First-principles data

Within hybrid DFT (HSE06), a nearest-neighbor As_{Si}–V_{C} pair in 4H-CSi (space group P63mc) (4H polytype, charge 0, spin 1/2, on the hexagonal site of Si and the quasi-cubic site of C, about Cs symmetry, nucleus: C with 4 Si at 1.87 to 1.90 Å, 1.88 Å from the atom with the most spin, mean of 2 alike) is found to have an isotropic ¹³C hyperfine coupling constant of 27.0 MHz, a ¹³C anisotropic hyperfine parameter b (A∥ = a + 2b) of 3.50 MHz, a Voronoi spin population of the atom of 0.041 electrons, a l = 0 projected spin population in the atom's PAW sphere of 0.004 electrons and a p-orbital spin population in the atom's PAW sphere of 0.016 electrons.